DFT results

GaInS$_{3}$ (space group Cmc2$_{1}$, orthorhombic) was studied in r²SCAN+rVV10, where its crystal density equals 4.18 g/cc, its ΔE vs. competing phases equals -9 meV atom⁻¹ and its cohesive energy (E$_{coh}$) equals 3.78 eV/atom.